tetragonal MnSiO3 garnet
functional: r²SCAN+U
mean Bader basin volume (Mn): 9.7 Å³
mean Bader basin volume (Si): 2.8 Å³
mean Bader basin volume (O): 12.7 Å³

CaSc2In9 (P4/mmm)
functional: r2SCAN
mean Bader basin volume (Ca): 14.2 Å³
mean Bader basin volume (Sc): 13.5 Å³
mean Bader basin volume (In): 26.9 Å³